Simulation summary

We ran PBEsol on C2 Hf4 Mo1 N4 Nb1 [P1] and found that its density of states within about 0.4 eV of the Fermi level is 0.361 states/eV per atom and its energy of mixing from Hf4NbMoN6 and Hf4NbMoC6 in the Amm2 structure is -9.867 meV/atom.

We ran LDA on W substituting for Cr (12-fold site) in C6 Cr23 [Fm-3m] (1-in-23 replacement) and found that its density of states within about 0.4 eV of the Fermi level is 0.873 states/eV per atom.

When Ir1 Ta3 [Pm-3n] is calculated with PBEsol, the density of states within about 0.4 eV of the Fermi level is 0.562 states/eV per atom.

When a neutral Y vacancy (17-fold site) in Y3Zn9Al2 [C2/m] (28-atom cell) is calculated with PBEsol, the density of states within about 0.4 eV of the Fermi level is 0.491 states/eV per atom.

We ran HSE06 on Ge1 Se1 Sn2 Te3 [Cm] and found that its density of states within about 0.4 eV of the Fermi level is 0.313 states/eV per atom and its energy of mixing from Sn2GeTe4 and Sn2GeSe4 in the C2/m structure is -3.411 meV/atom.

We ran HSE06 on Pd substituting for Mo in A15 Mo3Pt [Pm-3n] (2.08% Pd doping) (remark: doubtful) and found that its density of states within about 0.4 eV of the Fermi level is 0.757 states/eV per atom.

When Re substituting for Cr in C11b Cr2Al [I4/mmm] (1-in-18 replacement) is calculated with LAK, the density of states within about 0.4 eV of the Fermi level is 0.659 states/eV per atom.

When neutral interstitial La in Cu6 La2 P3 [P31m] (calculated in a cell of 33 atoms) is calculated with r2SCAN+D3(BJ)-ATM+SOC, the density of states within about 0.4 eV of the Fermi level is 0.322 states/eV per atom.

When Ca2IrCuN [P4/mmm] is calculated with LDA, the density of states within about 0.4 eV of the Fermi level is 0.361 states/eV per atom.

When Zn substituting for Mo (site 1 of 2) in MoN [P31c] (1 in 24) is calculated with HSE06, the density of states within about 0.4 eV of the Fermi level is 0.264 states/eV per atom.

We ran r2SCAN+SOC on a neutral Hf antisite on the S site (next to 3 Hf and 3 Sc) in C2 Hf1 S2 Sc3 [P3m1] (calculated in a cell of 32 atoms) and found that its density of states within about 0.4 eV of the Fermi level is 0.281 states/eV per atom.

We ran r2SCAN on a neutral Rh monovacancy (site 5 of 5) in Rh5 W1 [Amm2] (calculated in a cell of 36 atoms) and found that its density of states within about 0.4 eV of the Fermi level is 1.032 states/eV per atom.

When Ag substituting for Pt (next to 3 Al, 3 Cu and 6 Pt) in Pt3Cu2Al2 [R3m] (16.7% Ag) is calculated with r2SCAN, the density of states within about 0.4 eV of the Fermi level is 0.408 states/eV per atom.

We ran r2SCAN+D3(BJ) on a neutral S monovacancy (site 6 of 7) in Nb2 S7 Se1 Sn2 [P3m1] (calculated in a cell of 36 atoms) and found that its density of states within about 0.4 eV of the Fermi level is 0.303 states/eV per atom.

We ran r2SCAN+D4 on a neutral Ga monovacancy (site 1 of 6) in Al1 As1 Ga3 N3 [Pm] (calculated in a cell of 32 atoms) and found that its density of states within about 0.4 eV of the Fermi level is 0.114 states/eV per atom.

We ran MS-B86bl on Ta substituting for Hf in HfZr3C2 [P-3m1] (25% Ta) and found that its density of states within about 0.4 eV of the Fermi level is 0.764 states/eV per atom.